Simulation summary

* Mo(111) with adsorbed Al(CH3)2Cl: RPBE//rev-vdW-DF2 (remark: the same calculation in rev-vdW-DF2 missed its lab check on binding energies) harmonic ΔG_ads at 200 °C, 10 Pa -0.69 eV, harmonic ΔG_ads at 300 °C, 10 Pa -0.39 eV, harmonic ΔG_ads at 400 °C, 10 Pa -0.10 eV
* Ru(0001) with adsorbed SiF(CH3)3: rev-vdW-DF2 (remark: this method missed its lab check on binding energies) harmonic ΔG_ads at 200 °C, 10 Pa 0.69 eV, harmonic ΔG_ads at 300 °C, 10 Pa 0.92 eV, harmonic ΔG_ads at 400 °C, 10 Pa 1.14 eV